DFT results

When Ce3Ni2O6 (space group I4/mmm) is calculated with r²SCAN, the mean density of states in a window of roughly ±0.4 eV centred on EF is 0.630 states/eV per atom, the spin polarization ratio near the Fermi energy is 88.53 % and the largest atomic spin magnetic moment is 0.834 μ_B.

We ran WC on Zr₆Ti₄ZnAg (space group No. 139) and found that its mean density of states in a window of roughly ±0.4 eV centred on EF is 1.210 states/eV per atom.

When Rh₃Pt₃Au₂Zn₄ (space group No. 139) is calculated with HSE06, the mean density of states in a window of roughly ±0.4 eV centred on EF is 0.444 states/eV per atom and the mixing energy relative to Pt₃AuZn₂ and Rh₃AuZn₂ in the P4/mmm structure is -12.60 meV atom⁻¹.

When Sr₂Pt₂Si₅Ge (space group No. 38) is calculated with r²SCAN, the mean density of states in a window of roughly ±0.4 eV centred on EF is 0.288 states/eV per atom, the ω_max(Γ) of the simulation cell is 397.9 cm-1 and the mixing energy relative to SrPtGe₃ and SrPtSi₃ in the I4mm structure is 0.423 meV atom⁻¹.

We ran vdW-DF-cx on CVMo (space group P2/m) and found that its mean density of states in a window of roughly ±0.4 eV centred on EF is 0.513 states/eV per atom and its mixing energy relative to CV₂ and CMo₂ in the P3̄m1 structure is -28.12 meV atom⁻¹.

We ran r2SCAN+D3(BJ) on PdNb2S4Te2 (space group C2/m) and found that its mean density of states in a window of roughly ±0.4 eV centred on EF is 0.218 states/eV per atom and its ω_max(Γ) of the simulation cell is 370.7 cm-1.

When Ca2Pt2Ga (space group C2/m) is calculated with PBEsol, the mean density of states in a window of roughly ±0.4 eV centred on EF is 0.430 states/eV per atom and the ω_max(Γ) of the simulation cell is 238.3 cm-1.

When Au₄In₂SnBi₃Sb₂ (space group No. 121) is calculated with LDA, the mean density of states in a window of roughly ±0.4 eV centred on EF is 0.439 states/eV per atom.

When CrCo3 (space group Pm-3m) (on the lattice of CrPd3) is calculated with r²SCAN, the mean density of states in a window of roughly ±0.4 eV centred on EF is 0.922 states/eV per atom, the spin polarization ratio near the Fermi energy is -29.31 %, the ω_max(Γ) of the simulation cell is 204.5 cm-1 and the largest atomic spin magnetic moment is 3.756 μ_B.

We ran PBEsol on B₇NAs₆ (space group No. 119) (lattice fixed to that of B₇NP₆) and found that its mean density of states in a window of roughly ±0.4 eV centred on EF is 0.023 states/eV per atom.

We ran rev-vdW-DF2 on Y₃Au₃Ag₃Al₂Ga (space group No. 44) and found that its mean density of states in a window of roughly ±0.4 eV centred on EF is 0.380 states/eV per atom.

We ran BEEF-vdW on Sr₂AlFeO₆ (space group No. 225) (remark: not the ground state) and found that its mean density of states in a window of roughly ±0.4 eV centred on EF is 0.290 states/eV per atom, its spin polarization ratio near the Fermi energy is -54.72 %, its ω_max(Γ) of the simulation cell is 707.9 cm-1 and its largest atomic spin magnetic moment is 2.267 μ_B.

We ran r²SCAN on ScAgAl (space group No. 38) and found that its mean density of states in a window of roughly ±0.4 eV centred on EF is 0.628 states/eV per atom and its ω_max(Γ) of the simulation cell is 306.0 cm-1.

When Mg₃MnFe₂Pt₆ (space group No. 65) is calculated with LDA (remark: not the ground state), the mean density of states in a window of roughly ±0.4 eV centred on EF is 0.656 states/eV per atom, the spin polarization ratio near the Fermi energy is -38.98 % and the largest atomic spin magnetic moment is 3.484 μ_B.

When In₃Pt₂ (space group No. 12) is calculated with PBEsol, the mean density of states in a window of roughly ±0.4 eV centred on EF is 0.239 states/eV per atom and the ω_max(Γ) of the simulation cell is 188.3 cm-1.

When AuSn₂Sb (space group No. 12) is calculated with r²SCAN, the mean density of states in a window of roughly ±0.4 eV centred on EF is 0.420 states/eV per atom.